Computed values

When CuLu3S7Si [#173] is calculated with r²SCAN, for one domain at 0 K, the absolute c-axis piezoelectric strain coefficient d_33 is 48.7 pC/N.
When Li2MgCl4 [Pc] is calculated with PBEsol, for one domain at 0 K, the absolute c-axis piezoelectric strain coefficient d_33 is 28.7 pC/N.
When Ca2MgN2 [#36] is calculated with r²SCAN, for one domain at 0 K, the absolute c-axis piezoelectric strain coefficient d_33 is 6.7 pC/N.
When AlBiO3 [#160] is calculated with r²SCAN, for one domain at 0 K, the absolute c-axis piezoelectric strain coefficient d_33 is 8.0 pC/N.
When Cl2HgLi2O [#36] is calculated with r²SCAN+rVV10, for one domain at 0 K, the absolute c-axis piezoelectric strain coefficient d_33 is 23.0 pC/N.
When Na2S [#160] is calculated with r²SCAN+rVV10, for one domain at 0 K, the absolute c-axis piezoelectric strain coefficient d_33 is 24.8 pC/N.
When AlBi2O6Sc [#146] is calculated with r²SCAN, for one domain at 0 K, the absolute c-axis piezoelectric strain coefficient d_33 is 19.5 pC/N.
We ran r²SCAN, for one domain at 0 K on As2F18Na3Sb [#149] and found that its absolute c-axis piezoelectric strain coefficient d_33 is 0.0 pC/N.
When O4TiZr [#29] is calculated with r²SCAN, for one domain at 0 K, the absolute c-axis piezoelectric strain coefficient d_33 is 0.5 pC/N.
We ran a symmetry test for piezoelectricity on FH2Li3 [#63] and found that its absolute c-axis piezoelectric strain coefficient d_33 is 0.0 pC/N, its largest squared coupling factor of the longitudinal thickness mode is 0.0 %, its maximum longitudinal piezoelectric strain coefficient is 0.0 pC/N, its maximum longitudinal piezoelectric stress coefficient is 0.00 C m⁻², its highest e31,f of a substrate-clamped film is 0.00 C m⁻² and its largest g_33 over all crystal orientations is 0 mV m/N.
We ran r²SCAN, for one domain at 0 K on BaO9TeW2 [#4] and found that its absolute c-axis piezoelectric strain coefficient d_33 is 0.0 pC/N.
We ran r²SCAN, for one domain at 0 K on AlGeNaO4 [#82] and found that its absolute c-axis piezoelectric strain coefficient d_33 is 0.0 pC/N.
We ran r²SCAN, for one domain at 0 K on Cd(OH)F [Pmn21] and found that its absolute c-axis piezoelectric strain coefficient d_33 is 0.6 pC/N.
We ran r²SCAN, for one domain at 0 K on Na2Li4Br3Cl3 [P3m1] and found that its absolute c-axis piezoelectric strain coefficient d_33 is 7.5 pC/N.
When AlI4Li [#31] is calculated with r²SCAN+rVV10, for one domain at 0 K, the absolute c-axis piezoelectric strain coefficient d_33 is 1.3 pC/N.
We ran r²SCAN, for one domain at 0 K on B2F2O3Pb [#157] and found that its absolute c-axis piezoelectric strain coefficient d_33 is 15.5 pC/N.